With DFT (r2SCAN), we obtain for monoclinic Ga4AlBAs4Sb2 [Cm] a hole mass (harmonic mean over directions) of 0.132 m_e.
With rVV10, we obtain for monoclinic C10H4As2S2 [P2_1/c] (remark: doubtful) a hole mass (harmonic mean over directions) of 4.091 m_e.
Calculations on C7H5NO5 [P-1] (-1.5% biaxial strain in the (001) plane) with r2SCAN+D3(BJ)-ATM yield a hole mass (harmonic mean over directions) of 2.582 m_e.
Calculations on orthorhombic SnO [Pmn2_1] (shear strain of +3.6% between the [001] and [010] directions) with TASK yield a hole mass (harmonic mean over directions) of 0.734 m_e.
With DFT (PBEsol), we obtain for tetragonal Cu6TaVTe8 [P-4m2] (biaxially strained by +1% in the (110) plane) a hole mass (harmonic mean over directions) of 0.387 m_e, an energy relative to the unstrained cell of 1.019 meV/atom and a mean in-plane stress, positive in tension of 0.705 GPa.
Calculations on trigonal CaNa2Se2 [P-3m1] with PBEsol+D3(BJ) yield a hole mass (harmonic mean over directions) of 1.064 m_e.
Calculations on 15R-SiC (uniaxially strained by +0.8% along [1-100]) with OFR2 yield a hole mass (harmonic mean over directions) of 0.732 m_e. Experimentally, unstrained SiC (4H, P63mc) has a hole mass of 1 m_e (300 K).
With HSE12s, we obtain for orthorhombic AgAlS2 [Pna2_1] (uniaxially strained by -1.5% along [001]) (remark: doubtful) a hole mass (harmonic mean over directions) of 1.295 m_e.
With DFT (r2SCAN), we obtain for rhombohedral PbZn6S7 [R3m] (in the unit cell of CdZn6S7) a hole mass (harmonic mean over directions) of 0.810 m_e.
With SOGGA, we obtain for rhombohedral Rb2KCu3Bi2 [R-3m] a hole mass (harmonic mean over directions) of 0.658 m_e.
Calculations on Ba2VInAl2S8 [P-42m] with DFT (r2SCAN) (remark: doubtful) yield a hole mass (harmonic mean over directions) of 1.442 m_e.
Calculations on monoclinic ordered W0.75Mo0.25O3 [Cm] with DFT (LDA) (remark: doubtful) yield a hole mass (harmonic mean over directions) of 1.596 m_e.
With DFT (PBEsol), we obtain for tetragonal PbWO4 [I4_1/amd] a hole mass (harmonic mean over directions) of 0.700 m_e, a shear modulus (Hill average) of 17.51 GPa, a Young's modulus (Hill average) of 48.49 GPa, an elastic constant C11 of 113.7 GPa and an elastic constant C12 of 32.91 GPa.
Calculations on triclinic C28H26Si2 [P-1] with rVV10 (remark: doubtful: the cell isn't fully relaxed) yield a hole mass (harmonic mean over directions) of 2.734 m_e.
Calculations on tetragonal BaZrN2 [P4/nmm] (under uniaxial strain of +3% in the [001] direction, other dimensions fixed) with DFT (PBEsol) yield a hole mass (harmonic mean over directions) of 0.470 m_e, an energy relative to the unstrained cell of 5.974 meV/atom and a uniaxial stress, positive in tension of 3.621 GPa.
Calculations on tetragonal ordered AlAs0.8Sb0.2 [I-4] (under uniaxial strain of +2.25% in the [001] direction, other dimensions fixed) with vdW-DF2 yield a hole mass (harmonic mean over directions) of 0.149 m_e, an energy relative to the unstrained cell of 3.346 meV/atom and a uniaxial stress, positive in tension of 1.892 GPa.
With hybrid DFT (HSE06), we obtain for spinel CdIn2O4 (under an applied pressure of 4 GPa) (remark: doubtful) a hole mass (harmonic mean over directions) of 2.344 m_e.
With DFT (PBEsol), we obtain for monoclinic ordered Mg0.5Zn0.5O [Cm] (biaxially strained by +1.6% in the (001) plane) (remark: doubtful) a hole mass (harmonic mean over directions) of 0.880 m_e.
Calculations on cubic K4Ta3NbO12 [Im-3m] with r2SCAN-L (remark: doubtful) yield a hole mass (harmonic mean over directions) of 1.558 m_e.
Calculations on orthorhombic MgHg2Zn3Te6 [Pmm2] (under an applied pressure of 2 GPa) with DFT (r2SCAN) yield a hole mass (harmonic mean over directions) of 0.228 m_e.
Calculations on monoclinic Ag3InP2O8 [C2/m] with DFT (LDA) yield a hole mass (harmonic mean over directions) of 2.490 m_e.
With DFT (r2SCAN), we obtain for LiLaTe2 [R-3m] a hole mass (harmonic mean over directions) of 0.694 m_e, a shear modulus (Hill average) of 16.00 GPa, a Young's modulus (Hill average) of 41.01 GPa, an elastic constant C11 of 60.92 GPa and an elastic constant C12 of 21.20 GPa.
Calculations on Al3BP3Sb [Amm2] with DFT (PBEsol) yield a hole mass (harmonic mean over directions) of 0.293 m_e.
Calculations on trigonal Na2Nb2Se3Te [P3m1] with hybrid DFT (HSE06) (remark: doubtful) yield a hole mass (harmonic mean over directions) of 0.679 m_e.
Calculations on hexagonal LaSH [P-6m2] with DFT (r2SCAN) yield a hole mass (harmonic mean over directions) of 0.466 m_e.
With rVV10, we obtain for monoclinic C8H10P2 [P2_1/c] (under an applied pressure of 2 GPa) (remark: doubtful) a hole mass (harmonic mean over directions) of 2.627 m_e.
With PBEsol+D3, we obtain for monoclinic C18H12N2Te2 [C2] a hole mass (harmonic mean over directions) of 2.701 m_e.
With DFT (PBEsol), we obtain for monoclinic Sr3MoO6 [P2_1/c] (biaxially strained by +2% in the (100) plane) (remark: doubtful) a hole mass (harmonic mean over directions) of 4.056 m_e.
Calculations on monoclinic C8H4Cl2N2 [C2/c] (under an applied pressure of 4 GPa) with r2SCAN+D3(BJ)-ATM yield a hole mass (harmonic mean over directions) of 1.308 m_e.
Calculations on CS2 [R-3c] with TASK yield a hole mass (harmonic mean over directions) of 2.764 m_e.
With r2SCAN+rVV10, we obtain for TeO2 [C2/c] (+3% shear strain between [100] and [010]) a hole mass (harmonic mean over directions) of 0.965 m_e, an energy relative to the unstrained cell of 0.797 meV/atom and a shear stress of 0.549 GPa.
Calculations on orthorhombic LaTaO4 [Cmc2_1] (shear strain of +2.25% between the [001] and [100] directions) with DFT (PBEsol) (remark: doubtful) yield a hole mass (harmonic mean over directions) of 2.334 m_e.